Computed values

According to DFT-HSE06, a F(O) center in B3 zinc oxide (remark: further charges may be stable) has a (+/0) donor level above the valence band of 2.37 eV and a (+/0) donor level below the conduction band of 0.03 eV.